DFT results

non-polar orthorhombic (Pbcn) Hf0.5Zr0.5O2 with S on 1.56% of the anion sites, stress-free, one quasi-random Hf16Zr16O63S cell | r2SCAN+rVV10 | effective coordination number (ECN) of Hf 5.8 | mean bond length at Hf sites 2.082 Å | effective coordination number (ECN) of Zr 5.7 | mean bond length at Zr sites 2.102 Å | effective coordination number (ECN) of O 2.9 | mean bond length at O sites 2.090 Å